Formula	System	Theory	Remark	net Ru deposition per ALD cycle at 100 °C [atoms/nm²]
thermal ALD of Ru on Ru(0001) from RuH2(PF3)4, then H2O	doses: 10 Pa for 2 s then 100 Pa for 10 s, with 5 s purges	a mean-field microkinetic model on optB88-vdW//rev-vdW-DF2 (worse than guessing on published processes)	this model missed its lab check; unlimited, CVD-like growth from an endless supply of gas; not yet steady	0.25